Calculated properties

r2SCAN+rVV10 gives LiLa3SnTe3 (No. 9) a magnetization M of 0.00 μB per atom.

r2SCAN predicts that Pt27Cu5 (No. 139) has a bulk elastic modulus of 256 GPa.

r2SCAN+U+rVV10 gives MnHfMoO7 (P-3) a mass density of 5.78 g/cm³ and an energy above the convex hull of competing phases of 66 meV per atom.

r2SCAN+rVV10 gives Cs4Ta2Ni3Zn2As7 (No. 115) an exfoliation energy of 11.1 meV/Å².